DFT results

1. hydroxylated monoclinic ZrO2(-111), with 4.5 bridging OH per nm², C atom (bonded to 3 H and C) of intact adsorbed SiMe3(OEt), coverage 0.75 per nm²: r2SCAN ΔSCF on r2SCAN+rVV10 geometries (remark: its lab check passed, but had no case like this; a bond of the surface opens) C 1s core-level binding energy (CLBE, from the surface's pre-adsorption vacuum level, aligned to one measured peak) 290.27 eV